According to HSE06, Hf interstitial (Hf_i) near the interface, m-HfO2(001) on a-SiO2 (within amorphous SiO2, 1.1 Å off interface 2, attached to 5 O in charge state q = +4, to 6 O in charge state q = -2) (remark: one site in one model; a metastable level; includes a wider rearrangement of the stack; the defect moves or rebonds away from this site; not converged with the cell's size; this method missed its lab check) has a trap level E_t(+4/+3) above E_V of monoclinic HfO2 of 3.93 eV, a depth of the +4/+3 charge transition level (CTL) below the CB edge of monoclinic HfO2 of 1.75 eV, a (+4/+3) charge transition level above the VBM of amorphous SiO2 of 4.55 eV and an E_C − E_t (+4/+3, a-SiO2) of 2.93 eV.